{"compound": "SnO", "system": "sheet", "method": "DFT (r2SCAN)", "electron affinity (EA) [eV]": 2.8}
{"compound": "SnPtSe4", "system": "sheet, +1% biaxial strain in its plane", "method": "DFT (r2SCAN)", "electron affinity (EA) [eV]": 4.8}
{"compound": "VBr3", "system": "free-standing 2D crystal, in-plane εxx = εyy = +1%", "method": "LAK", "electron affinity (EA) [eV]": 5.7}
{"compound": "GaTe", "system": "sheet, +0.8% biaxial strain in its plane", "method": "DFT (LDA)", "electron affinity (EA) [eV]": 4.0}
{"compound": "Bi3SbSe3Te3", "system": "free-standing 2D crystal", "method": "DFT-PBE", "electron affinity (EA) [eV]": 4.9}
{"compound": "As2SeS2", "system": "free-standing 2D crystal", "method": "RPBE", "electron affinity (EA) [eV]": 3.6}
{"compound": "MoS2", "system": "free-standing 2D crystal", "method": "HSE06@PBE", "remark": "doubtful: the step to a band edge, which was taken from another method's bands, may not hold here", "electron affinity (EA) [eV]": 3.7}
{"compound": "Sn3SSe5", "system": "free-standing 2D crystal", "method": "DFT (r2SCAN)", "remark": "doubtful", "electron affinity (EA) [eV]": 5.2}